When the recoil ejection of F from the surface of α-quartz SiO2(0001) with 9.7 F per nm² (kick along the outward normal to the F atom, which has 1 F-Si bond to the surface and is outermost, 1.44 nm² cell at 0 K, one trajectory after a recoil of 8.681 eV) is calculated with r²SCAN molecular dynamics, the local moment μ_F (within atomic spheres, t = 5.97 fs) is 0.00 μ_B, the local moment μ_F (within atomic spheres, t = 13.07 fs) is 0.00 μ_B, the local moment μ_F (within atomic spheres, t = 22.09 fs) is 0.36 μ_B, the local moment μ_F (within atomic spheres, t = 33.62 fs) is 0.58 μ_B, the local moment μ_F (within atomic spheres, t = 47.55 fs) is 0.64 μ_B and the local moment μ_F (within atomic spheres, t = 63.38 fs) is 0.62 μ_B. We ran harmonic transition-state theory on optB88-vdW//rev-vdW-DF2 on Al(CH3)Cl2(ads) → Al(CH3)Cl(ads) + Cl(ads) on the Ru(0001) surface (remark: the same calculation in rev-vdW-DF2 missed its lab check on barriers; a bond is so stretched that an adsorbate may be little more than its pieces; the path may not begin at the reactant's pose; no saddle, as the path falls straight to the products) and found that its log10 of the rate constant of the forward reaction in s⁻¹ at 200 °C is 11.6, its log10 of the rate constant of the forward reaction in s⁻¹ at 300 °C is 11.7 and its log10 of the rate constant of the forward reaction in s⁻¹ at 400 °C is 11.8. We ran r²SCAN on an In atom (bonded to 4 O and 1 H; to 5 O without the defect; 1.90 Å from the defect) at an O vacancy holding one H (charge +1; as H on metal; the missing O was bonded to 1 In, 1 Ga and 1 Zn; nearest metals Zn at 1.9 Å, In at 2.1 Å, Ga at 2.7 Å, Zn at 3.4 Å and Zn at 3.4 Å) in a-InGaZnO4 (low density, 5.53 g/cc) (remark: such values missed their lab check, which had only other elements; a learned potential made the glass; includes a lasting rearrangement of the glass) and found that its ¹¹⁵In C_Q is -267 MHz and its η (EFG) is 0.85. We ran optB88-vdW//rev-vdW-DF2 on RhH(CO)2(ads) → RhH(CO)(ads) + CO(ads) on Rh(111) (remark: the same calculation in rev-vdW-DF2 missed its lab check) and found that its barrier height from the adsorbed reactant to the transition state is 0.21 eV. We ran RPBE on Co on Si's site paired with one Si vacancy in cobalt disilicide in Fm-3m, no. 225 (remark: the same calculation in r2SCAN missed its lab check on diffusion in compounds; its lowest form is 2 × Si vacancy plus Co interstitial) and found that its effective defect formation energy in the stoichiometric compound at 300 °C is 3.89 eV. We ran LAK + Boltzmann transport with a constant relaxation time on PbNbS2 in P6_3/mmc, no. 194 (r2SCAN structure) (remark: the same calculation in r2SCAN missed its lab check on Hall coefficients for a constant mean free path; so anisotropic that a polycrystal's value can lie far from the mean) and found that its weak-field ordinary Hall coefficient at 295 K with the magnetic field along the a axis is 2.55 ×10⁻¹⁰ m³/C, its ordinary weak-field Hall coefficient at 295 K with the field along the c axis (negative for electron-like carriers) is 1.56 ×10⁻¹⁰ m³/C and its ordinary ⟨R_H⟩ (295 K, B → 0, orientation average) is 2.22 ×10⁻¹⁰ m³/C. We ran one-shot HSE06 on r²SCAN+rVV10 orbitals and geometries on a free-standing (001) film of 6 cation layers cut from polar orthorhombic (Pca21) ZrO2 (polar axis c, with 1 × (O replaced by 2 F) on each face per 27 Å² cell, faces named by its polarization as cut) (remark: not checked against measurements; the film left that phase as it relaxed, and what it became depends on the search; the k-mesh can miss a band edge) and found that its ionization energy (IE) of the surface toward which the polarization points is 8.91 eV, its ionisation energy I of the surface with negative bound charge is 8.91 eV, its P+ surface electron affinity is 3.46 eV, its electron affinity (EA) on the face with negative polarisation charge is 3.47 eV and its calculated band-gap energy (counting any surface states) is 5.44 eV. We ran ωB97M-V//ωB97X-D3(BJ) on the reactant complex of the gas-phase ligand exchange Ni(CH2CHCH2)Cp + AlH3 → NiH(CH2CHCH2) + AlH2Cp (singlet) (remark: not checked against measurements) and found that its H_rel (298 K, separated reactants as zero) is -43.3 kJ mol⁻¹. We ran RPBE//r²SCAN+rVV10 on the reaction PhCOOH → C7H5O2* + H* (by O-H scission; PhCOOH = benzoic acid) on clean Mo(110) (1.12 nm² cell) (remark: not checked against measurements) and found that its final-state energy with products adsorbed, relative to reactants at infinite separation is -2.33 eV. We ran ωB97M-V//ωB97X-D3(BJ) on the gas-phase dissociative ionization e⁻ + SnMe(NMe2) → Sn(NMe2)⁺ + CH3 + 2 e⁻ (remark: not checked against measurements) and found that its 0 K thermochemical limit for the reaction is 8.78 eV. When Br_{O} in bixbyite indium(III) oxide in Ia-3, no. 206 (in its lowest form at each charge) is calculated with r²SCAN (remark: not checked against measurements), the lowest principal elastic dipole moment at charge +3 and E_F = E_v (positive sign: defect expands the lattice) is 18.0 eV, the middle principal elastic dipole moment at charge +3, Fermi level at VBM (sign convention: positive expands the crystal) is 21.9 eV and the P_1 in the +3 charge state for E_F = E_v (elastic dipole principal values ordered P_1 ≥ P_2 ≥ P_3, positive for dilatation of the crystal) is 26.5 eV. We ran ωB97X-D3(BJ) on gaseous Rh(SiH3) (name: (silyl)rhodium) and found that its internuclear separation R(Rh–Si) is 2.310 Å. When the P21/c monoclinic phase of Hf0.5Zr0.5O2 with Ba dopants at 3.12% of cation sites and charge-neutralizing O vacancies at 1.56% of sites (clamped to the polar phase's (001) plane at +3% biaxial strain, in its own lowest orientation, one quasi-random Zr16Hf15BaO63 cell) is calculated with r²SCAN+rVV10, the average Bader charge of Ba is 1.54 e, the average Bader charge of Hf is 2.72 e, the average Bader charge of Zr is 2.68 e and the average Bader charge of O is -1.35 e. We ran one-shot HSE06 on r²SCAN+rVV10 orbitals and geometries on a free-standing α-Ga2O3(01-12) thin film (corundum, R-3c, 6 cation layers) (indexed on a 5.0 × 5.0 × 13.4 Å cell, bare) (remark: this method missed its lab check; the k-mesh can miss a band edge) and found that its ionization energy from the bulk VBM averaged over both surfaces is 8.04 eV. We ran rev-vdW-DF2 on the reaction SiIOC(CH3)(CHC(CH3)(O))* → SiOC(CH3)(CHC(CH3)(O))* + I* on Si-terminated MnP-type RhSi(011) (axes b < a < c) and found that its d_TS(Si-I), breaking bond is 5.03 Å, its magnitude of the imaginary frequency at the transition state in the rigid-slab approximation is 30 cm⁻¹, its transition-state net Bader charge of the adsorbate is -0.93 e and its change in forward activation energy on including zero-point energy is -0.02 eV. We ran B2GP-PLYP-D3(BJ)//ωB97X-D3(BJ) on the gas-phase ion-pair formation e⁻ + GaH(OMe) → Ga(OMe)⁺ + H⁻ + e⁻ (remark: not checked against measurements) and found that its 0 K thermochemical limit for the reaction is 9.54 eV. We ran r²SCAN+rVV10 on tetrakis(dimethylamido)hafnium adsorbed on a full inhibitor layer of benzenethiol (bound by PhSH + OH* → C6H5S* + H2O; 4.2 per nm²) on OH-terminated amorphous HfO2 (6.7 OH nm⁻²) (1.19 nm² cell) (remark: not checked against measurements; one patch of a glass that a learned potential made) and found that its molecular E_ads, negative for exothermic adsorption is -0.75 eV. When the bimolecular gas-phase abstraction step H + Si2H6 → SiH3SiH2 + H2 is calculated with transition-state theory with Eckart tunneling on r²SCAN-D4//ωB97X-D3(BJ), the common logarithm of the high-pressure limiting rate coefficient in cm³ molecule⁻¹ s⁻¹ at 100 °C is -8.8, the common logarithm of the high-pressure limiting rate coefficient in cm³ molecule⁻¹ s⁻¹ at 200 °C is -8.9, the common logarithm of the high-pressure limiting rate coefficient in cm³ molecule⁻¹ s⁻¹ at 300 °C is -8.9 and the common logarithm of the high-pressure limiting rate coefficient in cm³ molecule⁻¹ s⁻¹ at 400 °C is -9.0. When wurtzite Al0.75Sc0.25N alloyed with Mg and Hf at 8.33% and 8.33% of the cation sites, respectively (stress-free, one quasi-random Al28Sc12Hf4Mg4N48 cell, single domain) is calculated with LDA (remark: not checked against measurements), the elastic modulus C11 is 294 GPa, the elastic modulus C12 is 156 GPa, the elastic modulus C13 is 141 GPa, the elastic modulus C33 is 163 GPa and the elastic modulus C44 is 101 GPa. When an O atom (bonded to 1 In and 2 Zn; 3.45 Å from the defect) at an O vacancy (charge 0; the missing O was bonded to 1 In and 2 Ga; nearest metals Ga at 1.5 Å, Ga at 1.6 Å, In at 2.7 Å, Zn at 3.3 Å and In at 3.5 Å) in a-InGaZnO (In:Ga:Zn = 1:3:2) is calculated with r²SCAN (remark: such values missed their lab check; a learned potential made the glass), the ¹⁷O C_Q is 6.10 MHz and the η (EFG) is 0.53. When the gas-phase dissociative ionization e⁻ + InMe2 → InMe + CH3⁺ + 2 e⁻ is calculated with CCSD(T)//ωB97X-D3(BJ) (remark: not checked against measurements), the 0 K thermochemical limit for the reaction is 10.83 eV. We ran ωB97M-V/SMD//B3LYP-D4 on the wet-etch reaction in which liquid water breaks the Si-Si bond of silicon modeled as a Si(SiH3)2(OH)-SiH3 cluster (4 further explicit waters, in pure water, associative path) (remark: this method missed its lab check) and found that its activation free energy at 25 °C (largest rise from the reactants or any earlier minimum) is 102.1 kJ mol⁻¹ and its log10 k (Eyring, per bond, k in s⁻¹, 25 °C, pure water) is -5.1. We ran PBEsol on polar orthorhombic (Pca21) Hf0.5Zr0.5O2 with Y on 6.25% of the cation sites and compensating vacancies on 1.56% of the O sites ((001) film at -2% biaxial strain, one quasi-random Hf15Zr15Y2O63 cell, uniform polarization reversal with the polar and spacer layers swapping roles) (remark: not checked against measurements) and found that its activation barrier for ferroelectric switching is 48.4 meV per formula unit, its total energy change on polarization reversal with the dopant configuration frozen is 23.1 meV per formula unit and its half of the polarisation reversal 2P_s along the c-axis is 54.4 μC/cm². When Si DB with Si_2O backbonding near the HfSiO4/Si(001) interface (0.6 Å into the Si from interface 2, the lower (001) face of Si against HfSiO4, Fermi level at the VBM of Si, against H2 molecules) is calculated with HISS (remark: one site in one model; not checked against measurements), the defect formation energy at charge +1, measured from the H-passivated configuration of the site is 0.84 eV and the defect formation energy at charge 0, measured from the H-passivated configuration of the site is 1.32 eV.